With HSE06, we obtain for hexagonal Gd2O3 a calculated E_gap of 5.58 eV. Measurements on Gd2O3 (bixbyite, Ia-3) find a band gap of 5.3 eV.
Calculations on SrRaGe (Pnma, no. 62) with HSE06 yield a calculated E_gap of 0.36 eV.